Computed values

According to optPBE-vdW, a (110)-oriented film of Cu4Al (roughly 12 Å in thickness, a {210} face of the cubic parent, outermost copper substituted with iridium) has a density of states within about 0.2 eV of the Fermi energy of 0.467 states/eV per atom.